Calculated properties

gas-phase protolysis Ir(MeCp)(cod) + HI → Ir(cod)I + MeCpH, MeCpH: 1-methylcyclopentadiene, cod: 1,5-cyclooctadiene
functional: r²SCAN-D4//ωB97X-D3(BJ)
remark: the same calculation in ωB97M-V missed its lab check on activation energies; the saddle lies below the separated products
activation enthalpy at 298 K relative to the separated reactants on the singlet surface: 44.3 kJ/mol